Calculated properties

## 4H-silicon carbide, manganese replacing carbon, 4H polytype, quasi-cubic (k) C site, charge +1, 2 unpaired electrons, Mn relaxed off the site, like an interstitial beside a vacancy, no free-carrier scattering, 1e20 defects/cm³, averaged over directions
r²SCAN + T-matrix and Boltzmann transport results
remark: this method missed its lab check on dopants that give free carriers; leaves out scattering by the defect's spin or reorientation
lattice thermal conductivity at 300 K (with only the defect's mass change): 239 W/(m K)

## a-InGaO (In:Ga = 1:5), O atom (bonded to 2 In and 1 Ga; 3.26 Å from the defect) at interstitial H (charge +1; as a hydroxyl; nearest metals Ga at 2.4 Å, Ga at 2.6 Å, Ga at 2.7 Å, In at 2.8 Å and In at 2.9 Å)
HSE06 on r²SCAN geometries results
remark: such values missed their lab check; a learned potential made the glass
quadrupole coupling C_Q of ¹⁷O: 6.19 MHz

## reaction Co(iPr-dad)2* → Co(CH3CH(CH3)NCHCNCH(CH3)CH3)(iPr-dad)* + H* on Co/Si-terminated CoSi(100) precovered with 20.5 Co per nm², 1.56 nm² cell, iPr-dad: 1,4-diisopropyl-1,4-diazabutadiene
harmonic transition-state theory on r²SCAN+rVV10//rev-vdW-DF2 results
remark: the same calculation in rev-vdW-DF2 missed its lab check on clean surfaces' barriers; the energy of spin polarization is rev-vdW-DF2's; the surface itself rearranges; DFT didn't follow the whole path; the slab's lower magnetic state isn't used; may be too fast, as any rise to the separated fragments isn't counted; may be off by tenths of an eV, from the treatment of spin
log10 of the forward rate constant in s⁻¹ (200 °C): 9.0
log10 of the forward rate constant in s⁻¹ (300 °C): 9.6
log10 of the forward rate constant in s⁻¹ (400 °C): 10.1

## a single Mo adatom on monolayer h-BN under 3% of biaxial tension
HSE06+D3(BJ)//r²SCAN+rVV10 results
remark: the same calculation in r2SCAN+rVV10 missed its lab check on metal adatoms
adsorption energy from the free atom (negative if bound): -0.372 eV

## bare GaAs(110), reaction NH3(g) → NH2* + H* (dissociative adsorption; NH2 goes to the Ga atom and H to the As atom) at two bonded surface atoms (bare Ga and bare As), 1.35 nm² cell
ωB97M-V//r²SCAN+rVV10 results
remark: not checked against measurements
adsorption energy before reaction (negative if bound): -1.33 eV
reaction energy (from the separated reactants to the product): -0.21 eV

## hydroxylated monoclinic HfO2(-111), with 2.3 terminal OH and 2.3 bridging OH per nm², Al atom (in C3H8AlO2; bonded to 2 O, and to 2 O of the surface) of the adsorbed product of the step O-AlMe(OiPr)* + H2O → O-Al(OH)(OiPr)* + CH4 (earlier: AlMe2(OiPr) monomer binds at O-H and loses Me as CH4), coverage 0.76 per nm²
HSE06 ΔSCF on r²SCAN+rVV10 geometries results
remark: not checked against measurements; the product may have lower forms
core-level Al 2p3/2 binding-energy shift (relative to Al bonded to O and 2 C in gaseous AlMe2(OiPr)): -0.48 eV

## reaction of adsorbed MoF₆ with adsorbed SiI₃ to adsorbed MoF₅ and adsorbed SiFI₃ on Si-terminated hexagonal MoSi₂(101̄1)
harmonic transition-state theory on RPBE//rev-vdW-DF2 results
remark: the surface itself rearranges; a much lower path may exist; only an estimate, as no saddle converged; further bonds break past the saddle
log10 of the backward rate constant in s⁻¹ (300 °C, per site at unit coverages): -0.6

## V₂N [No. 162], carbon at an interstitial site (Cᵢ), most stable site, C taken from CH4 with release of H2
RPBE on rescaled r²SCAN geometries results
remark: not checked against measurements; the lowest interstitial has a host atom off its site, which may take a high barrier to reach; in the undisturbed crystal it would dissolve less, bind to vacancies more strongly and perhaps move faster
solution energy (without zero-point energy): 1.40 eV
solution energy (with zero-point energy from r2SCAN): 0.88 eV